{"formula": "(110) wolframite-type ScTaO₄ surface", "case": "film thickness 11.0 Å", "xc": "DFT-PBEsol", "electron affinity χ [eV]": 3.19}
{"formula": "MoPt", "sg": "P4/mmm", "case": "(101) surface, 9.0 Å film", "xc": "MEAM (force field)", "specific surface energy [J m⁻²]": 2.26}
{"formula": "SmRh2", "sg": "Fd-3m", "case": "Cu substituting for Rh, 25% Cu", "xc": "DFT (r2SCAN)", "density of electronic states g(E) within roughly 0.4 eV on either side of the Fermi level [states/eV per atom]": 1.713, "near-EF spin polarization [%]": 77.08, "M_tot per cell [Bohr magnetons]": 10.58, "largest single-site spin moment (m_max) [Bohr magnetons]": 5.322}
{"formula": "Hf4GeSi", "sg": "P4/mcc", "case": "V substituting for Hf, 1 in 16", "xc": "DFT (r2SCAN)", "unit cell dimension a [angstrom]": 6.529, "lattice parameter c [angstrom]": 5.218, "mean dopant–neighbour distance over the 15 closest atoms [angstrom]": 3.139, "ΔV_atom/V_atom [%]": -1.736}
{"formula": "(11-20) trigonal TlCdCrCl₆ surface", "sg": "P312", "case": "film thickness 6.5 Å", "xc": "r2SCAN+rVV10", "largest single-site spin moment (m_max) [Bohr magnetons]": 2.720}
{"formula": "tetragonal Sc₅Bi₄Te", "sg": "I4/m", "case": "point defect Oᵢ[0], 30 atoms per supercell, pure elements as reference", "xc": "DFT (r2SCAN)", "formation enthalpy [eV]": -2.96}
{"formula": "Sr5Ga2Al3Sn", "sg": "P-6m2", "case": "neutral Al-on-Ga antisite, 33-atom cell", "xc": "DFT-PBEsol", "density of electronic states g(E) within roughly 0.4 eV on either side of the Fermi level [states/eV per atom]": 0.387}
{"formula": "orthorhombic Ca₃Zn", "sg": "Cmcm", "case": "point defect Bᵢ[0], supercell of 24 atoms, under calcium-rich conditions", "xc": "TM", "remark": "doubtful: it includes the strain energy of another functional's geometry", "formation enthalpy [eV]": 1.06}